DFT results

orthorhombic Ba₂PdF₆(100) with a L12 VRh₃(100) overlayer
functional: r²SCAN+rVV10
shortest distance across: 1.89 Å
interface dipole: 0.29 eV

β-(In0.125Ga0.875)2O3/β-(Al0.125Ga0.875)2O3 heterostructure, strained to β-(In0.125Ga0.875)2O3 (−201)
functional: a dielectric-dependent hybrid with spin–orbit coupling
remark: this method failed a lab check: barrier for holes
hole barrier from the first layer into the second: 0.071 eV

Si0.9375Ge0.0625/Si0.75Ge0.25 on Ge(001)
functional: HSE06 with spin–orbit coupling
electron barrier from the first layer into the second: 0.151 eV
hole barrier from the first layer into the second: -0.083 eV
calculated first layer's gap: 0.468 eV
calculated second layer's gap: 0.537 eV

trirutile-type magnesium tantalate (101) with a tetragonal silver orthosilicate (110) overlayer
functional: r²SCAN+rVV10
work of separation: 1.11 J/m²
shortest distance across: 1.96 Å
interface dipole: -0.12 eV